Calculations on the (001) surface plane of AlMnGe (Pnma, orthorhombic) (top layer Al, then Ge) with DFT-r2SCAN yield a work function φ of 4.08 eV.

Calculations on the (010) surface plane of Sr6FeC2N7 (P2_12_12, orthorhombic) (top layer a half-occupied layer of N, then C, N, Sr, Sr, SrN, FeN, SrN, Sr, Sr, N, C, 2 N and C) with DFT-r2SCAN yield a surface energy σ of 0.69 J m-2.

With r2SCAN with HSE06 band edges, we obtain for a hydrogen interstitial in PbNaB5O9 (P2_1/c, monoclinic) (at the defect's most favorable μ limit) a formation energy in the +1 charge state with the Fermi level at the valence band maximum of -1.90 eV, a formation energy in the 0 charge state with the Fermi level at the valence band maximum of 2.83 eV and a formation energy in the -1 charge state with the Fermi level at the valence band maximum of 5.64 eV.

Calculations on an isolated Te solute atom in Pd3B (Pnma, orthorhombic) with DFT-r2SCAN (remark: it replaces Pd; with a chemical potential of -0.23 eV for the replaced atom) yield a heat of solution with respect to the pure elemental solute of 1.11 eV.

Calculations on the (112) surface plane of Ni2UB2C (I4/mmm, tetragonal) (top layer B, then UNi2C) with DFT-r2SCAN yield a change in distance of the outermost B atoms from the slab midplane on relaxation of -0.20 Å.

With r2SCAN on a learned potential's paths, we obtain for Cr(i) diffusion in CrTaZr (Imma, orthorhombic) (path: the easiest) a migration energy barrier of 0.40 eV.

Calculations on a hydrogen interstitial in As2SeS2 (P2_1/c, monoclinic) (at the defect's most favorable μ limit) with r2SCAN+rVV10 with HSE06 band edges yield a formation energy in the +1 charge state with the Fermi level at the valence band maximum of 0.08 eV and a formation energy in the -1 charge state with the Fermi level at the valence band maximum of 2.77 eV.

With DFT-r2SCAN, we obtain for the (112) surface plane of CuTiGe2 (P4/nmm, tetragonal) (top layer Ge, then Ti2Cu2Ge2) a mean in-plane tensile surface stress of 2.4 N/m.

Calculations on a nitrogen-on-bromine antisite in alpha-TiNBr (Pmmn, orthorhombic) (in equilibrium with the host's decomposition products) with r2SCAN+rVV10 with HSE06 band edges (remark: further charges may be stable) yield a formation energy in the +1 charge state with the Fermi level at the valence band maximum of 2.62 eV, a formation energy in the 0 charge state with the Fermi level at the valence band maximum of 3.80 eV and a formation energy in the -2 charge state with the Fermi level at the valence band maximum of 5.36 eV.

Calculations on CuCa2Si (R3m, rhombohedral) with r2SCAN+rVV10 yield a volume magnetization μ0M of 0.026 T and a spin polarisation P(EF) of 0.0 %.

With DFT-r2SCAN, we obtain for Cu(i) diffusion in ordered zinc-blende SiGe (F-43m, cubic) (neutral, unpaired electrons: 1) (remark: At the lowest form or the saddle a carrier is only weakly bound, and spreads over much of the supercell; The lowest form's or the saddle's largest moves, in the smaller cell and then in HSE06, add up to over 0.8 Å, so HSE06's value is less sure) an E_mig for 3D diffusion of 0.35 eV.

With DFT-r2SCAN, we obtain for the (11-20) surface plane of 14H-SiC (P3m1, trigonal) (top layer SiC, then SiC) a change in distance of the outermost Si atoms from the slab midplane on relaxation of -0.24 Å and a change in distance of the outermost C atoms from the slab midplane on relaxation of -0.02 Å.

With DFT-HSE06, we obtain for the (01-1) surface plane of ZrCa4N4 (P-1, triclinic) (top layer Ca, then N and Ca, from the bulk band edges) an EA of 0.69 eV.

Calculations on the (001) surface plane of K3NpO4(OH)2·2H2O (P2_1/c, monoclinic) (top layer O2H, then H) with DFT-r2SCAN yield a surface energy σ of 0.46 J m-2.

With DFT-HSE06, we obtain for a lanthanum-for-calcium substitution in CaSrSe2 (P4/nmm, tetragonal) (remark: further charges may be stable) an ε(+/0) − Ev of 2.95 eV and an Ec − ε(+/0) of 0.04 eV.

With DFT-r2SCAN, we obtain for the (110) surface plane of In2Zn5Ba3O11 (F-43m, cubic) (top layer ZnO2 (out of Zn3InO6), then 2 Ba, O, Zn2InO4 (out of Zn3InO6) and Ba2Zn4In2O8, from the bulk band edges) an IP of 5.35 eV.

With DD-RSH-CAM, we obtain for a hydrogen interstitial in Al7YN8 (Cm, monoclinic) an ε(+/−) − Ev of 3.66 eV and an Ec − ε(+/−) of 1.56 eV.

Calculations on an indium-for-aluminum substitution in wurtzite AlN (P6_3mc, hexagonal) (at the defect's most favorable μ limit) with r2SCAN with HSE06 band edges yield a defect formation energy at mid-gap of 1.55 eV.

Calculations on the (001) surface plane of Al2O3 (Pbcn, orthorhombic) (top layer a half-occupied layer of O, then O and Al, from the bulk band edges) with DFT-r2SCAN yield an EA of 1.89 eV. Measurements on Al2O3 (amorphous) find an electron affinity of 3 eV.

Calculations on an isolated Cu solute atom in BiGd2O2 (I4/mmm, tetragonal) with DFT-r2SCAN (remark: it replaces Bi; with a chemical potential of -1.4 eV for the replaced atom) yield a heat of solution with respect to the pure elemental solute of 0.64 eV.

With r2SCAN+rVV10, we obtain for CoNbTe2 (Cmce) a DOS at EF with SOC of 0.55 per eV per atom.

With r2SCAN+rVV10 with HSE06 band edges, we obtain for the strontium vacancy in Sr4As2O (I4/mmm, tetragonal) (4c position, (x, y, z) = (0, 0.5, 0)) (remark: further charges may be stable) a luminescence band width at 300 K for capture of an electron by the defect with charge -1 of 0.35 eV.

With DFT-HSE06, we obtain for the (110) surface of Ag2Al2SeS3 (C2) (ending in Ag over S, from the bulk band edges) an EA of 3.62 eV.

With r2SCAN+rVV10, we obtain for the (001) surface plane of Ge2Sb2Te5 (Cm, monoclinic) (top layer Te, then Te and Sb and, on the other side, top layer GeTe, then GeTe, Te and Sb) a surface energy averaged over both terminations of 0.32 J m-2 and a mean tensile surface stress τ (in-plane average) of 0.1 N/m.